Computed values

Crystal	Symmetry	System	Theory	Result
C6H12S2	P-1, no. 2	P = 1 GPa	evGW0@r²SCAN	computed bandgap 5.1 eV
RhNiP	P4/nmm	-	LDA	second-order elastic constant C33 493.9 GPa; second-order elastic constant C44 99.72 GPa; isotropic Poisson ratio (VRH) 0.336; polycrystalline longitudinal sound velocity 6.626 km/s; isotropic aggregate V_S 3.291 km/s; Debye characteristic temperature from elastic data 487.3 K